Computed values

crystal & space group & functional & magnetic moment [μB per atom] \\
\hline
6H-perovskite Ba3GdRu2O9 & - & r2SCAN & 0.0 \\
SrAg2S2 & P-3m1 & r2SCAN & 0.0 \\